Computed values

At the r2SCAN with spin-orbit coupling in second variation level, rhombohedral FeF3 [R-3c] shows an orbital moment of the most magnetic atom in r2SCAN of 0.009 μB.
According to r2SCAN with spin-orbit coupling in second variation, Fe8Al3 [R-3m] has an orbital moment of the most magnetic atom in r2SCAN of 0.038 μB.